Simulation summary

| Crystal | Symmetry | Functional | Shear modulus of elasticity [GPa] | E [GPa] | Poisson's ratio ν | Theoretical density [g/cm^3] | Modulus of hydrostatic compression [GPa] | Universal elastic anisotropy index |
|---|---|---|---|---|---|---|---|---|
| Au3NbTe2Se2 | Cmm2 | r2SCAN+rVV10 | 18.4 | 47.0 | 0.28 | 8.02 | 35.5 | 0.28 |